{"compound": "tetragonal Ge5N8Si", "space_group": "#82", "system": "neutral germanium-site vacancy (site 2 of 2), 28-site supercell, all Δμ = 0 relative to the elemental phases", "method": "r2SCAN", "ΔE_f [eV]": 8.03}
{"compound": "rhombohedral AgLiO6Ta2", "space_group": "#146", "system": "neutral tantalum-on-silver antisite, 40-site supercell, all Δμ = 0 relative to the elemental phases", "method": "PET-OMat-S (machine-learned potential)", "ΔE_f [eV]": -0.32}
{"compound": "hexagonal MoNbS4", "space_group": "#187", "system": "neutral molybdenum-site vacancy, 24-site supercell, all Δμ = 0 relative to the elemental phases", "method": "optB88-vdW", "remark": "doubtful: it includes the strain energy of another functional's geometry", "ΔE_f [eV]": 6.42}
{"compound": "tetragonal NiCo2S4 (nickel cobalt sulphide)", "space_group": "#141", "system": "neutral nickel-on-sulfur antisite, 28-site supercell, all Δμ = 0 relative to the elemental phases", "method": "LDA", "remark": "doubtful: it includes the strain energy of another functional's geometry", "ΔE_f [eV]": 4.22}
{"compound": "hexagonal Sc2SeTe2", "space_group": "#187", "system": "neutral selenium-on-tellurium antisite, 35-site supercell, all Δμ = 0 relative to the elemental phases", "method": "MACE-MPA-0 (machine-learned potential)", "ΔE_f [eV]": -0.37}
{"compound": "rhombohedral ClNNaSc", "space_group": "#160", "system": "neutral nitrogen-site vacancy, 52-site supercell, all Δμ = 0 relative to the elemental phases", "method": "SevenNet-0 (machine-learned potential)", "ΔE_f [eV]": 3.73}
{"compound": "antifluorite Mg2Ge", "space_group": "Fm-3m", "system": "neutral Ge interstitial, 24-atom cell, Mg-rich", "method": "PBEsol", "remark": "doubtful", "ΔE_f [eV]": 2.22}
{"compound": "Cu2InGaO4", "space_group": "P-3m1", "system": "neutral In vacancy, 32-atom cell, from the pure elements", "method": "revPBE+D3", "remark": "doubtful: it includes the strain energy of another functional's geometry", "ΔE_f [eV]": 5.80}
{"compound": "trigonal Al2GaIn3N6", "space_group": "#156", "system": "neutral nitrogen-site vacancy (site 2 of 6), 36-site supercell, all Δμ = 0 relative to the elemental phases", "method": "PBEsol", "ΔE_f [eV]": 3.60}
{"compound": "tetragonal SiS2", "space_group": "I-42d", "system": "neutral S interstitial, 24-atom cell, S-rich", "method": "TPSS", "remark": "doubtful: it includes the strain energy of another functional's geometry", "ΔE_f [eV]": 1.70}
{"compound": "BiSb3SeTe5", "space_group": "Cm", "system": "neutral Te interstitial, 30-atom cell, from the pure elements", "method": "PBE+D3", "remark": "doubtful: it includes the strain energy of another functional's geometry", "ΔE_f [eV]": 2.18}
{"compound": "monoclinic CGe2Si7", "space_group": "#8", "system": "neutral germanium-site vacancy (next to 2 Ge and 2 Si), 30-site supercell, all Δμ = 0 relative to the elemental phases", "method": "PET-OMat-S (machine-learned potential)", "ΔE_f [eV]": 1.78}
{"compound": "trigonal Al2CHf4N", "space_group": "#164", "system": "neutral boron in an interstitial position, 32-site supercell, all Δμ = 0 relative to the elemental phases", "method": "PBE", "ΔE_f [eV]": 0.49}
{"compound": "In3P2As", "space_group": "Cm", "system": "neutral As vacancy, 30-atom cell, from the pure elements", "method": "PET-OMat-S (machine-learned potential)", "ΔE_f [eV]": 2.15}
{"compound": "tetragonal AlGaP2", "space_group": "#115", "system": "neutral hydrogen in an interstitial position, 32-site supercell, all Δμ = 0 relative to the elemental phases", "method": "MACE-MPA-0 (machine-learned potential)", "ΔE_f [eV]": 1.22}
{"compound": "tetragonal SSeZn2", "space_group": "#115", "system": "neutral lithium in an interstitial position, in-plane strain: +2% biaxial, plane: (001), cell size: 32 atoms, μ_i = μ_i(pure element)", "method": "PBEsol", "ΔE_f [eV]": 0.58}
{"compound": "orthorhombic Hf3O8Zr", "space_group": "#38", "system": "neutral oxygen-site vacancy (site 5 of 6), 24-site supercell, all Δμ = 0 relative to the elemental phases", "method": "r2SCAN", "remark": "doubtful: it includes the strain energy of another functional's geometry", "ΔE_f [eV]": 6.50}
{"compound": "Rb2Hf2O5", "space_group": "P4/mmm", "system": "neutral O vacancy (6-fold site), 36-atom cell, from the pure elements", "method": "SevenNet-0+D3(BJ) (machine-learned potential)", "ΔE_f [eV]": 7.12}
{"compound": "Ta3W4", "space_group": "R3", "system": "neutral W-on-Ta antisite, 35-atom cell, W-rich", "method": "r2SCAN+D3(BJ)", "ΔE_f [eV]": -0.32}
{"compound": "rhombohedral Al2AsP", "space_group": "#160", "system": "neutral phosphorus-on-arsenic antisite, +4.5% biaxial strain in the (0001) plane (cubic {111}), 28-atom supercell, referenced to the pure elements", "method": "PBEsol", "ΔE_f [eV]": -0.15}
{"compound": "rhombohedral CdInO4Sc", "space_group": "#160", "system": "neutral scandium-on-cadmium antisite, 49-site supercell, all Δμ = 0 relative to the elemental phases", "method": "SevenNet-l3i5 (machine-learned potential)", "ΔE_f [eV]": -5.48}
{"compound": "beta-Ge3N4", "space_group": "P63/m", "system": "neutral Ge vacancy, 28-atom cell, Ge-rich", "method": "PET-OMat-S+D3(BJ) (machine-learned potential)", "ΔE_f [eV]": 9.15}
{"compound": "trigonal Ge11Si", "space_group": "#156", "system": "neutral silicon-on-germanium antisite (site 8 of 11), supercell of 48 atoms, under silicon-rich conditions", "method": "PET-OMat-S (machine-learned potential)", "ΔE_f [eV]": 0.09}
{"compound": "moncheite (platinum ditelluride)", "system": "neutral tellurium-on-platinum antisite, supercell of 27 atoms, under tellurium-rich conditions", "method": "r2SCAN+rVV10", "remark": "doubtful: it includes the strain energy of another functional's geometry", "ΔE_f [eV]": 1.02}
{"compound": "CuPt-type AlInP2", "system": "neutral aluminum-site vacancy, 28-site supercell, all Δμ = 0 relative to the elemental phases", "method": "PET-OMat-S (machine-learned potential)", "ΔE_f [eV]": 3.27}
{"compound": "monoclinic SSb6Se4Te4", "space_group": "#8", "system": "neutral native sulfur interstitial, 30-site supercell, all Δμ = 0 relative to the elemental phases", "method": "rVV10", "ΔE_f [eV]": 1.01}
{"compound": "face-centered cubic elemental magnesium", "system": "neutral lattice vacancy, 36-site supercell, all Δμ = 0 relative to the elemental phases", "method": "EAM (force field)", "ΔE_f [eV]": 0.85, "experiment": "Mg (hcp, P63/mmc): vacancy formation energy = 0.89 eV (one of two values listed)"}
{"compound": "orthorhombic AlGa2N3", "space_group": "#44", "system": "neutral gallium-site vacancy, 30-site supercell, all Δμ = 0 relative to the elemental phases", "method": "PBEsol", "ΔE_f [eV]": 7.58}
{"compound": "rock-salt lead monoselenide", "space_group": "#225", "system": "neutral selenium-on-lead antisite, supercell of 32 atoms, under lead-rich conditions", "method": "SevenNet-0 (machine-learned potential)", "ΔE_f [eV]": 3.30}
{"compound": "cubic AlGa3N4", "space_group": "#215", "system": "neutral aluminum-on-gallium antisite, 32-site supercell, all Δμ = 0 relative to the elemental phases", "method": "PBEsol", "ΔE_f [eV]": -1.74}
{"compound": "A15 Nb3Al", "space_group": "Pm-3n", "system": "neutral Al vacancy, 32-atom cell, Al-rich", "method": "r2SCAN", "ΔE_f [eV]": 4.11}
{"compound": "cubic BiNb6Sb", "space_group": "#200", "system": "neutral bismuth-on-niobium antisite, 32-site supercell, all Δμ = 0 relative to the elemental phases", "method": "PBE", "remark": "doubtful: it includes the strain energy of another functional's geometry", "ΔE_f [eV]": 3.46}